Simulation summary

Formula, Space group, Theory, Result
rhombohedral SiPF₇(13-41), R3m, r2SCAN+rVV10, surface energy per unit area 0.10 J m⁻²
tetragonal TaV₃O₁₀, P4/n, r2SCAN+rVV10, modulus of rigidity (G) 45 GPa; Young modulus 104 GPa
monoclinic Sc₃TiRh₄AsTe₃, Pm, r2SCAN+rVV10, net spin moment 0.00 μB per atom
orthorhombic Sc₃CuAl₇Ge, Pmmm, r2SCAN, formation energy -0.46 eV atom⁻¹